Computed values

Crystal, Space group, Case, Theory, Remark, Result
Li2YLuSeS3, Pm, -, r²SCAN, -, mean distance d_avg of the 6 nearest atoms from the Lu site 2.721 Å
Ti2FeIr2NiAl2, P-4m2, -, HSE06, -, bulk modulus K 225 GPa
MgHg5Se4Te2, "P3m1, no. 156", constrained to the MgCd5Se4Te2 lattice, r²SCAN, -, lowest ω_opt(Γ) (< 0 if imaginary) 13.57 cm^-1
SrLaPSe, "R3m, no. 160", biaxially strained by -0.8% in the (0001) plane, r²SCAN, -, lowest ω_opt(Γ) (< 0 if imaginary) 95.02 cm^-1; average electronic part of the relative permittivity 7.341; static refractive index n(0) averaged over directions 2.709
La2YSn, "P4/mmm, no. 123", -, PBEsol, without LO-TO splitting, highest optical phonon frequency at Γ 154 cm^-1
BaAl, "I4/mmm, no. 139", -, PBEsol, -, DOS within ~0.2 eV of E_F 0.825 states/eV per atom
RbMoTeO6, "P312, no. 149", -1% [0001] uniaxial strain, LDA, -, calculated band gap E_g 0.00 eV
Fr2Ag3Au3S4, "P-1, no. 2", -, BEEF-vdW, doubtful, m_e* 0.55 m_0